compound, space group, method, result
tetragonal Cu₂FeGeS₄, No. 121, r²SCAN, root-mean-square displacement of Cu along one axis at 0 K 0.052 Å; root-mean-square displacement of Fe along one axis at 0 K 0.048 Å; root-mean-square displacement of Ge along one axis at 0 K 0.041 Å; root-mean-square displacement of S along one axis at 0 K 0.050 Å
orthorhombic Cu₃SbSe₃, No. 62, r²SCAN, root-mean-square displacement of Cu along one axis at 0 K 0.058 Å; root-mean-square displacement of Sb along one axis at 0 K 0.043 Å; root-mean-square displacement of Se along one axis at 0 K 0.045 Å
triclinic CaCrP₂O₇, No. 2, r2SCAN+U, root-mean-square displacement of Ca along one axis at 0 K 0.052 Å; root-mean-square displacement of Cr along one axis at 0 K 0.043 Å; root-mean-square displacement of P along one axis at 0 K 0.041 Å; root-mean-square displacement of O along one axis at 0 K 0.059 Å
tetragonal BaMnPF, No. 129, r²SCAN, root-mean-square displacement of Ba along one axis at 0 K 0.038 Å; root-mean-square displacement of Mn along one axis at 0 K 0.045 Å; root-mean-square displacement of P along one axis at 0 K 0.051 Å; root-mean-square displacement of F along one axis at 0 K 0.064 Å